## reaction SnFI2(g) + e⁻ → SnFI⁺(g) + I⁻(g) + e⁻
r2SCAN-D4//ωB97X-D3(BJ) results
remark: not checked against measurements
reaction threshold energy from thermochemistry at 0 K: 7.22 eV

## gas-phase EI fragmentation pathway SnBrI2 + e⁻ → SnI2 + Br⁺ + 2e⁻
ωB97M-V//ωB97X-D3(BJ) results
remark: not checked against measurements
reaction threshold energy from thermochemistry at 0 K: 13.26 eV

## the gas-phase dissociative ionization e⁻ + Si(SiMe3)F2 → Si(SiMe3)F⁺ + F + 2 e⁻
ωB97M-V//ωB97X-D3(BJ) results
remark: not checked against measurements
reaction threshold energy from thermochemistry at 0 K: 12.73 eV

## gas-phase dissociative ionization e⁻ + SiMe2(NEt2) → SiMe(NEt2)⁺ + CH3 + 2 e⁻
PBE0-D3(BJ)//ωB97X-D3(BJ) results
remark: not checked against measurements
reaction threshold energy from thermochemistry at 0 K: 9.37 eV

## electron-induced dipolar dissociation (DD) of an isolated Si(SiH3) molecule into Si⁺ and [SiH3]⁻
PBE0-D3(BJ)//ωB97X-D3(BJ) results
remark: not checked against measurements
reaction threshold energy from thermochemistry at 0 K: 9.39 eV

## electron-attachment-induced cleavage of vapor-phase CF3CH2 into neutral CF3CH and the atomic hydrogen anion, parent molecule: 2,2,2-trifluoroethyl radical
r2SCAN-D4//ωB97X-D3(BJ) results
remark: not checked against measurements
reaction threshold energy from thermochemistry at 0 K: 3.99 eV

## gas-phase electron-impact dissociative ionization Ir(CO)(NH3) + e⁻ → CO⁺ + Ir(NH3) + 2e⁻
ωB97M-V//ωB97X-D3(BJ) results
remark: not checked against measurements
reaction threshold energy from thermochemistry at 0 K: 17.47 eV

## reaction GeH2(OH)(g) + e⁻ → GeH(OH)⁺(g) + H⁻(g) + e⁻
CCSD(T)//ωB97X-D3(BJ) results
remark: not checked against measurements
reaction threshold energy from thermochemistry at 0 K: 10.16 eV

## gas-phase dissociative ionization e⁻ + AlH(SiMe3) → AlH⁺ + SiMe3 + 2 e⁻
ωB97M-V//ωB97X-D3(BJ) results
remark: not checked against measurements
reaction threshold energy from thermochemistry at 0 K: 9.58 eV

## the gas-phase ion-pair formation e⁻ + ZnMeBr → ZnBr⁻ + CH3⁺ + e⁻
r2SCAN-D4//ωB97X-D3(BJ) results
remark: not checked against measurements
reaction threshold energy from thermochemistry at 0 K: 10.97 eV

## gas-phase dissociative electron attachment e⁻ + PH2(NHtBu) → PH2 + NHtBu⁻
B2GP-PLYP-D3(BJ)//ωB97X-D3(BJ) results
remark: not checked against measurements
reaction threshold energy from thermochemistry at 0 K: 2.29 eV

## the gas-phase dissociative ionization e⁻ + Nb(SiH3)Cl4 → NbCl4 + SiH3⁺ + 2 e⁻
PBE0-D3(BJ)//ωB97X-D3(BJ) results
remark: not checked against measurements
reaction threshold energy from thermochemistry at 0 K: 9.61 eV

## reaction GeCl3(NCO)(g) + e⁻ → GeCl2(NCO)⁺(g) + Cl⁻(g) + e⁻
B2GP-PLYP-D3(BJ)//ωB97X-D3(BJ) results
remark: not checked against measurements
reaction threshold energy from thermochemistry at 0 K: 8.64 eV

## the gas-phase dissociative electron attachment e⁻ + GaHFCl → GaHCl + F⁻
B2GP-PLYP-D3(BJ)//ωB97X-D3(BJ) results
remark: not checked against measurements
reaction threshold energy from thermochemistry at 0 K: 2.09 eV

## gas-phase ion-pair formation e⁻ + MoCl2(NCMe) → MoCl(NCMe)⁺ + Cl⁻ + e⁻, NCMe: acetonitrile
ωB97M-V//ωB97X-D3(BJ) results
remark: not checked against measurements
reaction threshold energy from thermochemistry at 0 K: 7.29 eV

## gas-phase dissociative ionization e⁻ + CH2SiMe3 → SiMe3⁺ + CH2 + 2 e⁻, parent molecule: trimethylsilylmethyl radical
ωB97M-V//ωB97X-D3(BJ) results
remark: not checked against measurements
reaction threshold energy from thermochemistry at 0 K: 10.48 eV

## gas-phase ionizing electron–SiCl2(C2H4) collision yielding Cl + SiCl(C2H4)⁺ + 2e with the ion in a rearranged structure
B2GP-PLYP-D3(BJ)//ωB97X-D3(BJ) results
remark: not checked against measurements
reaction threshold energy from thermochemistry at 0 K: 11.64 eV

## gas-phase dissociative electron attachment e⁻ + FeCpEt(CO) → FeCp(CO)⁻ + C2H5
PBE0-D3(BJ)//ωB97X-D3(BJ) results
remark: not checked against measurements; a ground state's spin is unsure
reaction threshold energy from thermochemistry at 0 K: 0.88 eV

## the gas-phase dissociative ionization e⁻ + TaCl4(NHMe) → TaCl4 + NHMe⁺ (rearranged) + 2 e⁻
PBE0-D3(BJ)//ωB97X-D3(BJ) results
remark: not checked against measurements
reaction threshold energy from thermochemistry at 0 K: 9.46 eV

## gas-phase dissociative electron attachment e⁻ + Ru(EtCp)Et(CO) → RuEt(CO)⁻ + EtCp
PBE0-D3(BJ)//ωB97X-D3(BJ) results
remark: not checked against measurements; a ground state's spin is unsure
reaction threshold energy from thermochemistry at 0 K: 3.24 eV

## gas-phase dissociative electron attachment e⁻ + InMe(OEt) → InMe + OEt⁻
B2GP-PLYP-D3(BJ)//ωB97X-D3(BJ) results
remark: not checked against measurements
reaction threshold energy from thermochemistry at 0 K: 0.24 eV

## electron-attachment-induced cleavage of vapor-phase PtCl(CO)2 into neutral Pt(CO)2 and the atomic chlorine anion
PBE0-D3(BJ)//ωB97X-D3(BJ) results
remark: not checked against measurements
reaction threshold energy from thermochemistry at 0 K: -1.36 eV

## gas-phase dissociative electron attachment e⁻ + SeCl(NMe2) → SeCl + NMe2⁻
PBE0-D3(BJ)//ωB97X-D3(BJ) results
remark: not checked against measurements
reaction threshold energy from thermochemistry at 0 K: 1.87 eV

## the gas-phase ion-pair formation e⁻ + Pt(MeCp)Me3 → Pt(MeCp)Me2⁺ + CH3⁻ + e⁻
B2GP-PLYP-D3(BJ)//ωB97X-D3(BJ) results
remark: not checked against measurements
reaction threshold energy from thermochemistry at 0 K: 8.89 eV